DD-r²SCAN run on cubic scandium sesquioxide (Ia-3), scandium vacancy next to an aluminum atom occupying a scandium lattice site, in its lowest form at each charge (remark: the supercell may bias an open shell's anisotropy; not checked against measurements) finished: lowest eigenvalue of the elastic dipole tensor in charge state 0 (positive for lattice expansion) = -11.2 eV, intermediate eigenvalue of the elastic dipole tensor in charge state 0 (positive for lattice expansion) = -4.7 eV, elastic dipole tensor, max. principal value (q = 0, > 0 for expansion) = -1.8 eV
r²SCAN on HSE06 geometries run on monoclinic ZrO2 (P21/c), Pt on Zr's site, charge +2, spin 1, about C1 symmetry, nucleus: Zr with 7 O at 2.05 to 2.28 Å, 3.72 Å from the atom with the most spin (remark: not checked against measurements; a lower, rearranged state exists) finished: quadrupole interaction constant eQV_zz/h for zirconium-91 = -19.0 MHz
r2SCAN run on W-site Al substitution at the coincidence interface joining tetragonal WSi2(110) to Si-terminated 3C-SiC(111), one solute atom per 0.71 nm², matched at 4:9 surface cells, rotated by 0.2°, SiC strained by -1.7% and -2.5% (remark: not checked against measurements; an idealized interface, with no sites tried inside the SiC; includes a transfer of charge that parted faces wouldn't have) finished: segregation energy at the SiC fracture surface relative to substitutional solute in bulk WSi2 (negative if favourable) = -3.53 eV
DD-PBE0 on HSE06 geometries run on β-trisilicon tetranitride (P6_3/m), hafnium atom occupying a silicon lattice site next to a carbon atom occupying a silicon lattice site, charge -1, spin 1/2, about Cs symmetry, nucleus: C with 3 N at 1.38 to 1.46 Å, part of the defect and with the most spin finished: ¹³C Fermi contact term a = 140 MHz, b(¹³C) (where A∥ = a + 2b) = 74.4 MHz, N↑ − N↓ in the atom's Voronoi cell = 0.627 electrons
r²SCAN on r²SCAN+rVV10 geometries run on fluorinated monoclinic HfO2(-111), with 18.3 F per nm², surface F atom (bonded to 3 Hf; 3.6 Å below the adsorbate-free surface's top heavy atom; one of 2 alike) beside intact adsorbed AlMe3, coverage 0.76 per nm² (remark: the surface is metastable, as it has a lower form; partly dissociated, with a bond stretched by over 18%; at best metastable, as a reacted form is lower; a bond of the surface opens) finished: F Bader charge (ground state) = -0.78 e, final-state partial charge on F from Bader analysis, including the charge of the core hole = -0.06 e, peak-to-peak variation of the initial-state fluorine 1s shift among like atoms = 0.22 eV
LAK on r²SCAN geometries run on amorphous indium-zinc oxide (1:1 In:Zn), O atom (bonded to 2 In and 2 Zn; 3.43 Å from the defect) at interstitial H (charge -1; as H on metal; nearest metals Zn at 1.7 Å, Zn at 1.7 Å, Zn at 2.1 Å, In at 3.4 Å and Zn at 3.5 Å) (remark: such values missed their lab check; a learned potential made the glass; usually not the lowest form at this charge; includes a lasting rearrangement of the glass) finished: ¹⁷O quadrupole coupling constant (C_Q) = -2.43 MHz
r²SCAN on r²SCAN+rVV10 geometries run on bare AlN(10-10), surface Al atom (bonded to 3 N, and to B of the adsorbate; level with the adsorbate-free surface's top heavy atom) beside reacted B2H6 (rearranged), coverage 1.08 per nm² (remark: other products may be lower) finished: Al Bader charge (ground state) = 2.40 e, final-state partial charge on Al from Bader analysis, including the charge of the core hole = 2.60 e
HSE06 run on h-boron nitride (P6_3/mmc), beryllium atom occupying a boron lattice site, at the measured lattice, charge 0, spin 1/2, about C2v symmetry, nucleus: B with 3 N at 1.41 to 1.47 Å, 3.95 Å from the atom with the most spin, mean of 2 alike (remark: in a test radical the isotropic part was over 25% off the all-electron value) finished: A(¹¹B) principal value (smallest in magnitude) = -2.98 MHz, boron-11 HFC principal value (second largest in magnitude) = -4.01 MHz, principal ¹¹B hyperfine coupling constant with the largest absolute value = -5.87 MHz, core contribution to A_iso(¹¹B) = 0.95 MHz
PBEsol run on SiO2(101) (α-cristobalite) terminated by 2.4 OH and 2.4 trimethylsilyloxy groups per nm², band of the C-H stretch of CH3 bonded to Si (one mode per cell) at the reacting site after the step O-H* + HfCl4 → O-HfCl3* + HCl, 1.6 nm² cell (remark: not checked against measurements; one of several forms of this termination; the product may have lower forms; rough, from few k-points) finished: IR intensity per cell summed over both in-plane directions = 5.8 km/mol
LAK on r²SCAN geometries run on amorphous indium-gallium oxide (1:1 In:Ga), O atom (bonded to 3 In; 2.88 Å from the defect) at an O vacancy holding two H (charge 0; as two H on metals; the missing O was bonded to 3 In and 1 Ga; nearest metals In at 1.9 Å, In at 2.1 Å, Ga at 2.4 Å, In at 2.5 Å and In at 3.9 Å) (remark: such values missed their lab check; a learned potential made the glass) finished: ¹⁷O quadrupole coupling constant (C_Q) = 4.41 MHz
r2SCAN run on 4H-carborundum, fluorine interstitial next to a magnesium atom occupying a silicon lattice site, 4H polytype, charge 0, Cs symmetry, local vibrational mode: the 2nd highest of 6, mainly a stretch of C-F (remark: may lie within the host's longitudinal optical band) finished: Δω_harm (²⁴Mg → ²⁶Mg at the defect Mg) = -0.9 cm⁻¹
HISS run on O vacancy with added N near the amorphous HfO2/amorphous SiO2 interface, 2.0 Å into the amorphous HfO2 from interface 1 (remark: one site in one model; the defect moves or rebonds away from this site; a lower structure may be missing; not checked against measurements) finished: dissociation energy for release of a free N atom, defect charge q = +2 in both initial and final states = 1.06 eV, binding energy of N relative to a free N atom (positive if bound), Fermi level at midgap of amorphous HfO2 = 4.52 eV